First-principles data

Formula; Symmetry; Functional; Remark; Mixing energy relative to In4ScAlN6 and In4ScAlAs6 in the P3m1 structure [meV atom⁻¹]
In4ScAlAs2N4; P3m1; PBE+rVV10L; doubtful: it includes the strain energy of another functional's geometry; 215.7
In4ScAlAs5N; P3m1; PBEsol; -; 104.9